DFT results

Ti2CrN3(10-10) surface in P-3m1, film 10.3 angstroms in thickness | DFT-LDA | work function Φ: 3.61 eV
CeFeCoGe2(100) surface in I-4m2, film 8.0 angstroms in thickness | DFT (PBEsol) (remark: doubtful) | calculated energy band gap: 0.00 eV
Na2Cd3SeS3 in R3m | DFT (PBEsol) | formation energy per atom: -0.69 eV per atom
TiVO4 in Cmcm | DFT-LDA | total magnetic moment per atom: 0.00 μB/atom
SnSb2Te4, substitutional Bi impurity at the Sn site in a sheet, +1% in-plane biaxial strain, 1 in 4 substituted | HSE06 hybrid DFT | work function Φ: 4.08 eV
HfTaTiVSi8 in Cm | PET-MAD-S 1.6 (machine-learned potential) | compression modulus: 139 GPa
SnGeSe2 in Pmc2_1, nanosheet, layer count 2 | rev-vdW-DF2 (remark: doubtful) | electron affinity: 4.16 eV
AuSn4 in C2/c | r2SCAN meta-GGA | cell parameter a: 6.585 Å | lattice parameter b: 11.92 Å | cell length c: 6.486 Å